{"formula": "Co8 K14 O23", "sg": "C2/m", "xc": "r2SCAN+U", "volume [Å³/atom]": 17.2}